Relaxed structures from a DFT study of an adlayer of atomic P on Rh(100)

They can include metastable forms and reference structures, such as a clean host or a free molecule. Learned potentials proposed many of the starting structures, and made any amorphous part.

A slab (P19Rh80), relaxed in rev-vdW-DF2 with the first 48 atoms held:
99
Lattice="10.7803 0 0 0 10.7803 0 0 0 22.5" pbc="T T F"
Rh 0 0 6
Rh 2.695 0 6
Rh 5.39 0 6
Rh 8.085 0 6
Rh 0 2.695 6
Rh 2.695 2.695 6
Rh 5.39 2.695 6
Rh 8.085 2.695 6
Rh 0 5.39 6
Rh 2.695 5.39 6
Rh 5.39 5.39 6
Rh 8.085 5.39 6
Rh 0 8.085 6
Rh 2.695 8.085 6
Rh 5.39 8.085 6
Rh 8.085 8.085 6
Rh 1.347 1.347 7.906
Rh 4.043 1.347 7.906
Rh 6.738 1.347 7.906
Rh 9.433 1.347 7.906
Rh 1.347 4.043 7.906
Rh 4.043 4.043 7.906
Rh 6.738 4.043 7.906
Rh 9.433 4.043 7.906
Rh 1.347 6.738 7.906
Rh 4.043 6.738 7.906
Rh 6.738 6.738 7.906
Rh 9.433 6.738 7.906
Rh 1.347 9.433 7.906
Rh 4.043 9.433 7.906
Rh 6.738 9.433 7.906
Rh 9.433 9.433 7.906
Rh 0 0 9.811
Rh 2.695 0 9.811
Rh 5.39 0 9.811
Rh 8.085 0 9.811
Rh 0 2.695 9.811
Rh 2.695 2.695 9.811
Rh 5.39 2.695 9.811
Rh 8.085 2.695 9.811
Rh 0 5.39 9.811
Rh 2.695 5.39 9.811
Rh 5.39 5.39 9.811
Rh 8.085 5.39 9.811
Rh 0 8.085 9.811
Rh 2.695 8.085 9.811
Rh 5.39 8.085 9.811
Rh 8.085 8.085 9.811
Rh 1.338 1.332 11.695
Rh 4.055 1.335 11.708
Rh 6.725 1.335 11.708
Rh 9.442 1.332 11.694
Rh 1.335 4.055 11.685
Rh 4.058 4.052 11.695
Rh 6.722 4.052 11.695
Rh 9.446 4.055 11.685
Rh 1.335 6.725 11.685
Rh 4.058 6.729 11.694
Rh 6.722 6.728 11.695
Rh 9.445 6.725 11.685
Rh 1.338 9.448 11.695
Rh 4.055 9.445 11.708
Rh 6.726 9.445 11.708
Rh 9.442 9.449 11.695
Rh 2.678 2.712 13.564
Rh 8.102 2.712 13.563
Rh 2.678 8.068 13.564
Rh 8.102 8.068 13.564
Rh 0 0 13.832
Rh 0 2.689 13.776
Rh 0 5.39 13.768
Rh 2.701 5.39 13.776
Rh 5.39 5.39 13.832
Rh 8.08 5.39 13.776
Rh -0.001 8.091 13.776
Rh 2.701 0 13.852
Rh 5.391 -0.001 13.866
Rh 8.08 0 13.851
Rh 5.39 2.689 13.852
Rh 5.39 8.09 13.851
P 1.45 1.463 15.25
P 3.927 3.94 15.25
P 6.852 3.942 15.249
P 1.362 4.028 15.243
P 9.418 4.028 15.243
P 1.363 6.753 15.243
P 9.418 6.753 15.243
P 1.448 9.318 15.248
P 3.935 1.455 15.31
P 6.847 1.456 15.31
P 9.331 1.463 15.251
P 3.928 6.839 15.251
P 6.853 6.839 15.251
P 3.934 9.324 15.31
P 6.845 9.325 15.306
P 9.331 9.318 15.251
P 0.001 0 16.421
P 5.39 5.389 16.421
P 5.391 -0.001 16.482

A slab (P19Rh80), relaxed in rev-vdW-DF2 with the first 48 atoms held:
99
Lattice="10.7803 0 0 0 10.7803 0 0 0 22.5" pbc="T T F"
Rh 0 0 6
Rh 2.695 0 6
Rh 5.39 0 6
Rh 8.085 0 6
Rh 0 2.695 6
Rh 2.695 2.695 6
Rh 5.39 2.695 6
Rh 8.085 2.695 6
Rh 0 5.39 6
Rh 2.695 5.39 6
Rh 5.39 5.39 6
Rh 8.085 5.39 6
Rh 0 8.085 6
Rh 2.695 8.085 6
Rh 5.39 8.085 6
Rh 8.085 8.085 6
Rh 1.347 1.347 7.906
Rh 4.043 1.347 7.906
Rh 6.738 1.347 7.906
Rh 9.433 1.347 7.906
Rh 1.347 4.043 7.906
Rh 4.043 4.043 7.906
Rh 6.738 4.043 7.906
Rh 9.433 4.043 7.906
Rh 1.347 6.738 7.906
Rh 4.043 6.738 7.906
Rh 6.738 6.738 7.906
Rh 9.433 6.738 7.906
Rh 1.347 9.433 7.906
Rh 4.043 9.433 7.906
Rh 6.738 9.433 7.906
Rh 9.433 9.433 7.906
Rh 0 0 9.811
Rh 2.695 0 9.811
Rh 5.39 0 9.811
Rh 8.085 0 9.811
Rh 0 2.695 9.811
Rh 2.695 2.695 9.811
Rh 5.39 2.695 9.811
Rh 8.085 2.695 9.811
Rh 0 5.39 9.811
Rh 2.695 5.39 9.811
Rh 5.39 5.39 9.811
Rh 8.085 5.39 9.811
Rh 0 8.085 9.811
Rh 2.695 8.085 9.811
Rh 5.39 8.085 9.811
Rh 8.085 8.085 9.811
Rh 1.337 1.351 11.704
Rh 4.041 1.356 11.691
Rh 6.728 1.355 11.685
Rh 9.439 1.351 11.705
Rh 1.342 4.037 11.707
Rh 4.048 4.032 11.683
Rh 6.742 4.036 11.674
Rh 9.443 4.04 11.7
Rh 1.342 6.744 11.707
Rh 4.048 6.748 11.683
Rh 6.742 6.744 11.674
Rh 9.443 6.74 11.7
Rh 1.337 9.43 11.704
Rh 4.041 9.425 11.691
Rh 6.728 9.425 11.685
Rh 9.439 9.43 11.705
Rh 2.721 0 13.645
Rh 8.043 0 13.625
Rh 2.741 5.39 13.625
Rh 8.056 5.39 13.639
Rh 5.406 2.717 13.712
Rh 5.394 5.39 13.704
Rh 5.406 8.063 13.712
Rh 5.385 0 13.777
Rh 2.683 2.699 13.848
Rh 8.088 2.689 13.786
Rh 10.756 2.718 13.792
Rh 2.683 8.082 13.848
Rh 8.088 8.091 13.786
Rh 10.756 8.062 13.792
Rh 10.773 0 13.908
Rh 0.014 5.39 13.859
P 1.367 1.346 15.227
P 6.754 1.341 15.245
P 4.109 1.39 15.203
P 4.055 4.076 15.243
P 6.735 4.067 15.216
P 9.34 4.117 15.244
P 4.055 6.704 15.243
P 6.735 6.713 15.216
P 9.34 6.663 15.244
P 1.367 9.434 15.227
P 4.109 9.39 15.203
P 6.754 9.44 15.245
P 9.304 1.255 15.295
P 1.46 4.168 15.309
P 1.46 6.612 15.309
P 9.304 9.525 15.295
P 0.043 2.654 16.507
P 0.043 8.126 16.507
P 2.596 0 16.604

A slab (P19Rh80), relaxed in rev-vdW-DF2 with the first 48 atoms held:
99
Lattice="10.7803 0 0 0 10.7803 0 0 0 22.5" pbc="T T F"
Rh 0 0 6
Rh 2.695 0 6
Rh 5.39 0 6
Rh 8.085 0 6
Rh 0 2.695 6
Rh 2.695 2.695 6
Rh 5.39 2.695 6
Rh 8.085 2.695 6
Rh 0 5.39 6
Rh 2.695 5.39 6
Rh 5.39 5.39 6
Rh 8.085 5.39 6
Rh 0 8.085 6
Rh 2.695 8.085 6
Rh 5.39 8.085 6
Rh 8.085 8.085 6
Rh 1.347 1.347 7.906
Rh 4.043 1.347 7.906
Rh 6.738 1.347 7.906
Rh 9.433 1.347 7.906
Rh 1.347 4.043 7.906
Rh 4.043 4.043 7.906
Rh 6.738 4.043 7.906
Rh 9.433 4.043 7.906
Rh 1.347 6.738 7.906
Rh 4.043 6.738 7.906
Rh 6.738 6.738 7.906
Rh 9.433 6.738 7.906
Rh 1.347 9.433 7.906
Rh 4.043 9.433 7.906
Rh 6.738 9.433 7.906
Rh 9.433 9.433 7.906
Rh 0 0 9.811
Rh 2.695 0 9.811
Rh 5.39 0 9.811
Rh 8.085 0 9.811
Rh 0 2.695 9.811
Rh 2.695 2.695 9.811
Rh 5.39 2.695 9.811
Rh 8.085 2.695 9.811
Rh 0 5.39 9.811
Rh 2.695 5.39 9.811
Rh 5.39 5.39 9.811
Rh 8.085 5.39 9.811
Rh 0 8.085 9.811
Rh 2.695 8.085 9.811
Rh 5.39 8.085 9.811
Rh 8.085 8.085 9.811
Rh 1.353 1.342 11.678
Rh 4.041 1.345 11.693
Rh 6.738 1.341 11.699
Rh 9.43 1.338 11.681
Rh 1.357 4.045 11.681
Rh 4.039 4.045 11.693
Rh 6.741 4.047 11.69
Rh 9.425 4.05 11.678
Rh 1.354 6.737 11.699
Rh 4.041 6.739 11.704
Rh 6.739 6.737 11.691
Rh 9.428 6.735 11.69
Rh 1.351 9.434 11.693
Rh 4.041 9.434 11.707
Rh 6.737 9.435 11.704
Rh 9.43 9.437 11.694
Rh 10.746 2.729 13.649
Rh 0.028 0.029 13.732
Rh 2.666 2.667 13.732
Rh 5.415 2.723 13.735
Rh 8.106 2.667 13.688
Rh 0.028 5.369 13.687
Rh 5.362 5.363 13.737
Rh 8.113 8.113 13.741
Rh 10.754 8.061 13.736
Rh 5.358 0.02 13.763
Rh 8.084 0.001 13.809
Rh 2.693 5.391 13.808
Rh 8.083 5.391 13.827
Rh 5.428 8.049 13.783
Rh 2.676 8.117 13.765
Rh 2.698 10.777 13.82
P 4.106 1.439 15.219
P 9.457 1.371 15.241
P 1.236 1.459 15.208
P 1.324 4.018 15.241
P 3.97 3.963 15.237
P 6.813 3.952 15.215
P 9.447 4.027 15.245
P 6.748 6.725 15.197
P 9.524 6.662 15.214
P 3.977 6.796 15.233
P 1.258 9.37 15.219
P 6.674 9.501 15.241
P 9.512 9.507 15.238
P 6.739 1.362 15.27
P 1.331 6.735 15.27
P 4.137 9.343 15.296
P 2.639 0.059 16.443
P 5.469 5.427 16.519
P 8.051 8.003 16.516
